Q: What does r2SCAN give for Fe2Al (space group P-3m1)?
A: The magnetization M is 1.6 μB/atom.

Q: What does r2SCAN give for Pd$_{6}$Ge$_{5}$Sb (space group P2$_{1}$/m)?
A: The magnetization M is 0.0 μB/atom.

Task: estimate the r2SCAN result for Si39BC39As (space group Cm).
Answer: magnetization M 0.0 μB/atom

Q: What does r2SCAN+rVV10 give for LiHg$_{33}$Ga$_{3}$Se$_{36}$ (space group P31m)?
A: The magnetization M is 0.0 μB/atom.